{"formula": "Mn-substituted SiGe (F-43m, 1.56% Mn occupancy on the Si site, 3.7×10²⁰ cm⁻³)", "case": "ordered-alloy model without spin-orbit coupling, periodic arrangement of neutral dopant atoms, undoped bulk r2SCAN cell dimensions", "xc": "TASK on r2SCAN geometries", "remark": "not checked against measurements", "calculated bandgap of the undoped material [eV]": 1.106}
{"formula": "amorphous indium gallium oxide with an atomic In:Ga ratio of 1:1", "case": "O atom (bonded to 1 In and 2 Ga; 3.52 Å from the defect) at an O vacancy with one H 3.4 Å away (charge -1; as H on metal; the missing O was bonded to 3 In and 1 Ga; the metals nearest to the vacant site are In at 1.5 Å, In at 2.0 Å, Ga at 2.2 Å, In at 3.3 Å and Ga at 3.6 Å)", "xc": "r2SCAN", "remark": "such values missed their lab check; a learned potential made the glass; metals trap two of the electrons, and in HSE06 such forms are almost never as stable as charge +1", "¹⁷O quadrupolar coupling constant C_Q [MHz]": 4.57, "EFG asymmetry parameter η": 0.32}
{"formula": "wurtzite AlN", "sg": "P63mc", "case": "Co on Al's site, charge -2, spin 1, about C1 symmetry, nucleus: Co with 4 N at 2.06 to 2.14 Å, part of the defect and with the most spin", "xc": "DD-PBE0 on HSE06 geometries", "net unpaired spin inside the atomic Voronoi polyhedron [electrons]": 1.938}
{"formula": "(2×1)-reconstructed Ge(100) surface with each dimer capped by one OH and one H and all OH on the same side of the row", "case": "band of the Ge-O stretch of OH bonded to Ge (4 modes per cell) at the reacting site before the step O-H* + SiMe3(NMe2) → O-SiMe3* + HNMe2, A_cell = 1.3 nm²", "xc": "PBEsol", "intensity-weighted band centre (harmonic) [1/cm]": 640}